First-principles data

Formula & Symmetry & Case & Functional & Remark & Result & experiment \\
\hline
GaAl4P4As & Imm2 & - & N12-SX & - & theoretical smallest direct gap 2.136 eV; hole mass (harmonic mean over directions) 0.385 m_e & - \\
BeZnGe$_2$As$_4$ & I$\bar{4}$ & - & DFT (r2SCAN) & - & theoretical smallest direct gap 1.177 eV & - \\
(100) Hg$_2$As$_3$Br surface & C2/c & thickness t = 8.0 Å & DFT-PBEsol & - & theoretical smallest direct gap 1.648 eV & - \\
ordered In$_{0.8}$Al$_{0.2}$P$_{0.8}$Sb$_{0.2}$ & I$\bar{4}$m2 & - & HSEsol+SOC & - & theoretical smallest direct gap 0.817 eV & - \\
SrTa2O6 & P-31m & (11-20) surface, 10.6 Å film & HSEsol+SOC & - & theoretical smallest direct gap 5.830 eV & bulk SrTa2O6 (orthorhombic, Pnma): band gap 4.4 eV \\
Cd4SSe2Te & I-42m & (100) surface, 12.2 Å film & DFT (r2SCAN) & doubtful: the cell's symmetry or starting geometry may have kept it from a lower structure & theoretical smallest direct gap 0.786 eV & - \\
K$_3$BiO$_4$ & P$\bar{1}$ & - & hybrid DFT (HSE06) & - & theoretical smallest direct gap 2.895 eV & - \\
NaSO$_4$ & P$\bar{1}$ & - & HISS & - & theoretical smallest direct gap 8.087 eV & - \\